Within RPBE, Mg substituting for Al at the Σ3 (112)[1-10] symmetric tilt grain boundary in RhAl with the CsCl structure (A = 0.87 nm² per solute) (remark: not checked against measurements) is found to have a segregation energy from a substitutional site in bulk RhAl (negative if bound) (most stable site) of 0.06 eV.